Cd2HgZnTe4 (cadmium mercury zinc telluride) [P3m1, trigonal] / PBEsol / incompressibility 43 GPa